1. surface reaction NH2NH_ads → NH2N_ads + H_ads on single-crystal W(110): optB88-vdW//rev-vdW-DF2 (remark: not checked against measurements) ΔE of reaction with adsorbates at infinite separation -0.61 eV
2. silicon, substitutional Y impurity, total spin moment of 0 μB in the +1 charge state and 1 μB in the 0 charge state: HISS (remark: such values missed their lab check) vertical emission energy for recombination of a conduction band electron with the defect in charge state +1 0.91 eV, vertical optical transition energy for hole ionization at q = +1 0.51 eV
3. clean (110) surface of NiAl, surface Al atom (bonded to 6 Ni and 4 Al, and to N of the adsorbate; 0.1 Å above the adsorbate-free surface's top heavy atom) beside intact adsorbed N2O, areal coverage of 1.08 per square nanometer: r²SCAN on r²SCAN+rVV10 geometries (remark: at best metastable, as a reacted form is lower) atoms-in-molecules (AIM) charge on Al in the ground state 1.85 e, Bader charge on core-ionised Al, counting the hole's positive charge 0.58 e
4. the gas-phase ligand exchange MoI4 + BH3 → MoHI3 + BH2I: ωB97X-D3(BJ) reaction entropy ΔSr (298 K, 1 bar) 39.3 J/(mol K), change in zero-point energy on reaction -0.4 kJ mol⁻¹
5. theta-tantalum mononitride, Zn on the Ta site adjacent to a vacancy on the Ta sublattice, lowest-energy structure on the migration pathway: r2SCAN meta-GGA (remark: not checked against measurements) defect relaxation volume -4.3 Å^3, site-projected magnetic moment at the solute, μ_solute 0.1 Bohr magnetons, defect-induced magnetic moment change ΔM 0.8 Bohr magnetons
6. two-atom system of uncharged Ne and Hf in free space, lowest electronic state identified: scalar-relativistic r²SCAN relative energy E_rel of the second-lowest vs. the lowest electronic configuration found at 0.25 Å 0.81 eV, relative energy E_rel of the second-lowest vs. the lowest electronic configuration found at 0.7 Å 0.29 eV, relative energy E_rel of the second-lowest vs. the lowest electronic configuration found at 0.8 Å 0.24 eV, relative energy E_rel of the second-lowest vs. the lowest electronic configuration found at 0.9 Å 0.73 eV, relative energy E_rel of the second-lowest vs. the lowest electronic configuration found at 1 Å 0.72 eV, relative energy E_rel of the second-lowest vs. the lowest electronic configuration found at 1.1 Å 0.72 eV
7. amorphous In-Ga-O with In:Ga = 1:2, O atom (bonded to 3 Ga; 2.44 Å from the defect) at an O vacancy holding one H (charge +1; as H on metal; the missing O was bonded to 2 In and 2 Ga; nearest metals Ga at 1.8 Å, Ga at 2.2 Å, In at 2.3 Å, In at 2.7 Å and Ga at 3.5 Å): LAK on r²SCAN geometries (remark: such values missed their lab check; a learned potential made the glass; includes a lasting rearrangement of the glass) ¹⁷O quadrupole coupling C_Q (eQV_zz/h) 3.04 MHz
8. clean Co(0001), surface Co atom (bonded to H and 9 Co, and to Si of the adsorbate; 0.1 Å above the adsorbate-free surface's top heavy atom) beside reacted SiHCl3 (split into Cl2Si (on Co), H (on Co) and Cl (on Co)), areal coverage of 1.19 per square nanometer: PBEsol ΔSCF on r²SCAN+rVV10 geometries (remark: its lab check passed, but had no case like this; its calibration, in a metal, may not carry over; other products may be lower; about the mean of a spin-split line) Co 2p3/2 BE (vs. EF, one-point calibration to experiment) 778.27 eV
9. amorphous HfO2 surface bearing 6.7 OH groups per nm², reaction O-H* + Hf(OtBu)4 → O-Hf(OtBu)3* + tBuOH (Hf(OtBu)4 = tetrakis(tert-butoxo)hafnium) at a full inhibitor layer of butanethiol (bound by BuSH + OH* → C4H9S* + H2O; 3.3 per nm²), less one molecule per cell,, supercell area of 1.19 nm²: ωB97M-V//r²SCAN+rVV10 (remark: not checked against measurements; an unconfirmed saddle; one patch of a glass that a learned potential made) apparent activation energy relative to the separated reactants -0.99 eV, inhibitor-induced shift in transition-state energy (inhibited minus uninhibited surface, each at its best site) 1.13 eV
10. transformation of H3PO4 + Ge(OH)2(GeH3)2 into P(O)(OH)2(OGe(OH)2(GeH3)) + GeH4 with H2O as the solvent, un-ionized molecules at 1 M in pure water, without explicit solvation: DLPNO-CCSD(T)/CBS//B3LYP-D4 plus ωB97M-V/SMD solvation (remark: checked against only a few measurements) Gibbs free energy of reaction at 25 °C -29.9 kJ mol⁻¹
11. hydrogen-terminated 4H-SiC(0001) with one Si-H bond per top-layer Si atom, etch step (*C)3SiH + H2O(g) → (*C)3Si(OH) + H2(g) (H2O replacing H), in-plane cell area of 0.98 nm²: HSE06-D3(BJ)//r²SCAN+rVV10 (remark: not checked against measurements; on the hexagonally stacked one of this polytype's two terraces) adsorption energy E_ads before reaction (negative = exothermic) -0.12 eV, ΔE (separated reactants → separated products) -0.81 eV, ΔE (separated reactants → adsorbed products) -0.87 eV, desorption energy of the gas-phase product 0.07 eV
12. Ru at the coincidence interface of Cu(111) with two sheets of graphene, one solute atom per 0.66 nm², matched at 12:13 surface cells, rotated by 16.1°, graphene strained by -1.5% and -1.5%: r²SCAN+rVV10 (remark: the same calculation in r2SCAN missed its lab check; an idealized interface, with no sites tried inside the graphene) ΔW_sep per solute atom (Rice-Wang), solute on the Cu fracture surface, negative for embrittlement 0.02 eV, solute-induced change in work of separation, with the solute on the Cu side after fracture 0.00 J/m²